{"compound": "Hf2V2CN3", "space_group": "P4/mmm", "method": "LDA", "remark": "doubtful", "largest local magnetic moment (spin contribution) [μ_B]": 0.266}
{"compound": "rhombohedral Zr2AlN", "space_group": "R-3m", "method": "MS-B86bl", "DOS within ~0.2 eV of E_F [states/eV per atom]": 0.360, "average Fermi velocity [10⁵ m/s]": 4.768}
{"compound": "trigonal Ag4In3GaO8", "space_group": "P-3m1", "method": "r2SCAN", "remark": "doubtful", "directionally averaged hole effective mass (harmonic mean) [mₑ]": 1.453}
{"compound": "orthorhombic IrCu2Al4", "space_group": "Cmmm", "method": "r2SCAN", "cell length a [Å]": 6.083, "b [Å]": 8.093, "unit-cell parameter c [Å]": 4.073, "crystal density [g/cm^3]": 7.075, "average nearest-neighbour interatomic distance [Å]": 2.528}
{"compound": "tetragonal Mg3Cd2ZnS6", "space_group": "P-4m2", "method": "PET-OMat-S (machine-learned potential)", "atomic volume [A^3/atom]": 23.6}
{"compound": "Rb2AuH5", "space_group": "I4mm", "system": "+3.6% biaxial strain in the (001) plane", "method": "WC", "strain energy [meV atom⁻¹]": 3.959, "average in-plane stress (tensile positive) [GPa]": 0.902}
{"compound": "orthorhombic AlB2N3", "space_group": "Cmc21", "system": "+3% (001) biaxial strain, out-of-plane dimension fixed", "method": "HSE06+BSE", "E_b (lowest direct exciton) [eV]": 0.381, "n(589 nm) with excitonic effects": 2.194}
{"compound": "orthorhombic SrPdPt2O6", "space_group": "Cmmm", "method": "MACE-MPA-0 (machine-learned potential)", "heat of formation [eV per atom]": -1.19}